AM05 run on Heusler CrFe₂Ga in Fm3̄m, no. 225 finished: computed band gap = 0.00 eV
PET-MAD-S 1.6 (machine-learned potential) run on Ba₃Cu₂Mg₂P₄ in P3̄m1, no. 164 finished: shear modulus (Hill average) = 37.53 GPa, Young's modulus (Hill average) = 92.08 GPa, elastic constant C11 = 104.6 GPa, elastic constant C12 = 30.55 GPa, elastic constant C13 = 33.99 GPa, elastic constant C33 = 99.21 GPa
HSE06 run on YZrSb2 in R-3m finished: formation energy = -1.05 eV per atom
r²SCAN+SOC run on LuWO4 in P2/c, at 20 GPa finished: density of states within about 0.4 eV of the Fermi level = 0.430 states/eV per atom